First-principles data

Within r2SCAN meta-GGA, monoclinic MgAu2SnSe3Te [Cm] is found to have a minimum optical phonon frequency ω_min at the Γ point (imaginary modes negative) of -44.94 cm^-1.